We ran rev-vdW-DF2 on hexagonal boron nitride (+2.4% [11-20] uniaxial strain) and found that its mean transverse strain is -0.174 %.